- B1 lutetium monoselenide: GGA-PBE magnetic moment 0.00 Bohr magnetons per atom
- B2 CoSc: GGA-PBE magnetic moment 0.00 Bohr magnetons per atom
- L21 SnTiPd2: GGA-PBE magnetic moment 0.00 Bohr magnetons per atom
- VCr2O5 [C2/c, #15]: r2SCAN+U magnetic moment 0.00 Bohr magnetons per atom
- sodium zinc antimonide [P4/nmm, #129]: GGA-PBE magnetic moment 0.00 Bohr magnetons per atom
- potassium vanadium trioxide [Pbcm, #57]: r²SCAN magnetic moment 0.00 Bohr magnetons per atom
- LiNbN2 [P63/mmc]: r2SCAN+rVV10 magnetic moment 0.00 Bohr magnetons per atom
- Mn3Fe3SiP2 [P-6]: r²SCAN magnetic moment 1.50 Bohr magnetons per atom
- BaPb4WO8 [P-4n2]: r²SCAN magnetic moment 0.00 Bohr magnetons per atom
- Sc2Fe2F13 [P-4, #81]: r²SCAN magnetic moment 0.00 Bohr magnetons per atom
- Ta3Zr2Si4 [P2_1/c, #14]: r²SCAN magnetic moment 0.00 Bohr magnetons per atom
- Pb2CdCa3 [P-3m1, #164]: r²SCAN magnetic moment 0.00 Bohr magnetons per atom
- ThOBr [R-3m]: r2SCAN+rVV10 magnetic moment 0.00 Bohr magnetons per atom
- Zr3Rh2PtSn3 [P-62m]: r²SCAN magnetic moment 0.00 Bohr magnetons per atom
- NiBaS2 [P4/nmm, #129]: r2SCAN+rVV10 magnetic moment 0.00 Bohr magnetons per atom
- Ba2PbO [I4/mcm]: GGA-PBE magnetic moment 0.00 Bohr magnetons per atom